Cs7NaPb8 (space group Pa-3) (temperature: 300) was studied in Boltzmann equation in PET-MAD, on a structure that the potential relaxed and DFT didn't, where its mean width of the phonons, as a share of their frequency, at 300 K by the Boltzmann equation in a learned potential equals 9.01 %.
Within Boltzmann equation in PET-MAD, on a structure that the potential relaxed and DFT didn't, Ge6Sb3As (space group R3m) (temperature: 300) is found to have a mean width of the phonons, as a share of their frequency, at 300 K by the Boltzmann equation in a learned potential of 0.57 %, a share of the lattice thermal conductivity that is tunnelling between modes at 300 K by the Boltzmann equation in a learned potential of 0.91 %, a share of the heat-carrying phonons' scattering that is by four-phonon collisions at 300 K by the Boltzmann equation in a learned potential of 9.2 % and a free path beyond which half of the heat is carried at 300 K by the Boltzmann equation in a learned potential of 79.8 nm.
monoclinic VPtO4 (space group C2/m, #12) (temperature: 300) was studied in Boltzmann equation in PET-OMat, on a structure that the potential relaxed and DFT didn't, where its mean width of the phonons, as a share of their frequency, at 300 K by the Boltzmann equation in a learned potential equals 0.90 %, its share of the lattice thermal conductivity that is tunnelling between modes at 300 K by the Boltzmann equation in a learned potential equals 0.45 %, its share of the heat-carrying phonons' scattering that is by four-phonon collisions at 300 K by the Boltzmann equation in a learned potential equals 3.5 % and its free path beyond which half of the heat is carried at 300 K by the Boltzmann equation in a learned potential equals 123.6 nm.
tetragonal TiGeO4 (space group I-4, #82) (temperature: 300) was studied in Boltzmann equation in PET-MAD, on a structure that the potential relaxed and DFT didn't, where its mean width of the phonons, as a share of their frequency, at 300 K by the Boltzmann equation in a learned potential equals 11.49 %.